DFT results

cubic Ba2TiTaO6 in Fm-3m / r2SCAN / reflectance at 589 nm: 5.383 % / n at 589 nm: 1.594 / absorption index k at 589 nm: 0.100 / n at 193 nm: 2.099 / absorption index k at 193 nm: 1.182
tetragonal Pt5NiZn4 in P4/mmm / PBEsol / reflectance at 589 nm: 62.00 % / n at 589 nm: 2.409 / absorption index k at 589 nm: 3.706 / n at 193 nm: 1.701 / absorption index k at 193 nm: 1.814
Ti3Ir2PdGaAl2 in Amm2 / r2SCAN / reflectance at 589 nm: 54.29 % / n at 589 nm: 3.592 / absorption index k at 589 nm: 3.216 / n at 193 nm: 1.378 / absorption index k at 193 nm: 2.238
Y4SnGeSe2 in P2/m / r2SCAN / reflectance at 589 nm: 36.45 % / n at 589 nm: 2.936 / n at 193 nm: 1.859 / absorption index k at 193 nm: 1.937
orthorhombic Pd3ZnO6 in Cmmm, [010] axis strained uniaxially by -1.5% / mBJ / reflectance at 589 nm: 37.07 % / n at 589 nm: 4.009 / absorption index k at 589 nm: 0.625 / n at 193 nm: 1.504 / absorption index k at 193 nm: 1.363
hexagonal Cu10AlPt in P-62m / SCAN+rVV10 / reflectance at 589 nm: 68.95 % / absorption index k at 589 nm: 3.943 / n at 193 nm: 1.283 / absorption index k at 193 nm: 1.752
alpha-WO3 in P4/ncc, [001] axis strained uniaxially by -0.75% / PBEsol (remark: doubtful) / reflectance at 589 nm: 29.79 % / absorption index k at 589 nm: 0.789
In2B4PSb5 in P3m1 / r2SCAN / reflectance at 589 nm: 36.51 % / n at 589 nm: 2.496 / absorption index k at 589 nm: 1.872 / n at 193 nm: 1.278 / absorption index k at 193 nm: 2.460
Au in Fm-3m, +0.75% biaxial strain in the (111) plane / PBEsol (remark: doubtful: two programs disagree under PBEsol) / reflectance at 589 nm: 65.92 % / n at 589 nm: 1.034 / absorption index k at 589 nm: 2.828 / n at 193 nm: 1.620 [experimental value: unstrained Au (fcc, Fm-3m): refractive index 0.179 (at 1000 nm)]
orthorhombic ZrV2Ti3Ge2Si in Amm2 / PBEsol / reflectance at 589 nm: 45.88 % / n at 589 nm: 2.816 / absorption index k at 589 nm: 2.500 / n at 193 nm: 1.743 / absorption index k at 193 nm: 2.070
monoclinic ordered Hf0.5Zr0.5S3 in Pm / r2SCAN+D3(BJ) / reflectance at 589 nm: 27.68 % / n at 589 nm: 3.204 / absorption index k at 589 nm: 0.216 / n at 193 nm: 2.109 / absorption index k at 193 nm: 2.013
tetragonal USb2 in P4/nmm / MS1 (remark: doubtful: the cells may be in different spin or electronic states, so their differences needn't come from the stated change) / reflectance at 589 nm: 53.36 % / n at 589 nm: 3.498 / absorption index k at 589 nm: 3.125 / n at 193 nm: 1.371 / absorption index k at 193 nm: 2.816